First-principles data

α-Ga₂O₃ (R-3c) with Ti at 3.12% of the Ga positions and a dopant density of 1.3 × 10²¹ /cm³, periodic array of neutral dopants, at the undoped r2SCAN lattice, site symmetry 1, no spin-orbit coupling
functional: LAK on r2SCAN geometries
remark: not checked against measurements; another form is close in energy, and other methods may prefer it
average energy above E_V of the second-lowest majority-spin Ti d-derived level in the CB: 7.00 eV
lower band edge of the next-to-lowest majority-spin Ti d level inside the conduction band, above E_V: 6.68 eV
top of the second-lowest majority-spin Ti d-derived conduction-band level, measured from the valence band maximum: 7.49 eV
filling of the second-lowest majority-channel Ti d resonance in the conduction band: 0.0 %
share on Ti of the second-lowest majority-spin Ti d level in the conduction band: 43 %